Computed values

Calculations on Se(Ga) in orthorhombic perovskite LaGaO3 (substitution level 1/8) with r2SCAN+D4 yield a net μ_spin per cell of 1 μB and a highest spin moment of any atom of 0.313 μB.

With HISS, we obtain for the (110) surface of Nb2MoNi (space group P4/mmm, #123) (slab thickness = 6.8 Å) a computed band gap of 0.00 eV.

With HISS, we obtain for the (001) surface of La2NiS (space group Cmcm, #63) (slab thickness = 6.2 Å) (remark: doubtful: it includes the strain energy of another functional's geometry) a surface energy γ of 1.01 J m-2.

Calculations on the (10-10) surface of AuAg5 (space group P-62m) (4.3 Å film) with r2SCAN meta-GGA yield an average nearest-neighbour interatomic distance of 2.806 Å, a separation of the film's two opposite outermost atomic planes of 2.779 Å and a smallest interatomic separation of 2.774 Å.

With PET-OMat-S (machine-learned potential), we obtain for RuCoAl2 (space group Cmmm, #65) a G_VRH of 102.0 GPa, a VRH Young's modulus of 257.6 GPa, an elastic stiffness constant C11 of 275.9 GPa, an elastic stiffness constant C12 of 118.2 GPa, an elastic stiffness constant C13 of 133.9 GPa and an elastic stiffness constant C33 of 303.9 GPa.

With r2SCAN-L, we obtain for a neutral Ga-on-Sb antisite in GaB4P4Sb (space group I-4) (40-atom cell, from the pure elements) (remark: doubtful: it includes the strain energy of another functional's geometry) a defect formation energy of 1.48 eV.

Calculations on PdNi5 (space group P-3m1, #164) with MACE-MPA-0 (machine-learned potential) yield a volume per atom of 11.8 Å3/atom.

Calculations on Fe(Mo) (site 3 of 3) in ordered W0.25Mo0.75SeTe (space group Pmm2, #25) (substitution level 1/6) with DFT-LDA (remark: doubtful: it includes the strain energy of another functional's geometry) yield a ΔE_sub of 1.65 eV.

With LDA+U, we obtain for the (001) surface of perovskite InCrO3 (slab thickness = 5.2 Å) (remark: not the ground state; doubtful: it includes the strain energy of another functional's geometry) a surface energy γ of 1.90 J m-2.

With HSE06 hybrid DFT, we obtain for Ge(Ta) in Ta2N (space group P-31m, #162) (substitution level 1/18) a density of states N(E) averaged over approximately EF ± 0.4 eV of 0.259 states/eV per atom.

With DFT (PBEsol), we obtain for a sheet of CrCl3 (remark: doubtful) a CBM effective mass of 3.20 m0.

Calculations on neutral Nb(Al) in Sr3NbAl2O9 (space group P-3m1, #164) (45 atoms per supercell) with r2SCAN meta-GGA yield a density of states N(E) averaged over approximately EF ± 0.4 eV of 0.241 states/eV per atom.